Simulation summary

AlP<sub>2</sub>N<sub>3</sub> (space group #187)
functional: r2SCAN+rVV10
mean density of states in a window of roughly ±0.4 eV centred on E<sub>F</sub>: 0.279 states/eV per atom

MoMn5Ir2 (space group Amm2)
functional: MACE-MPA-0 (machine-learned potential)
lowest zone-center optical phonon frequency (negative if imaginary): 71.88 cm-1

TiCaO<sub>3</sub> (space group #99)
functional: HSE06
calculated band gap: 3.71 eV
observed: TiCaO3 (perovskite): band gap 3.5 eV (approximate value)

GaBNP (space group P-6m2), at 1 GPa
functional: PBE+D3(BJ)
volume per atom: 14.9 Å^3/atom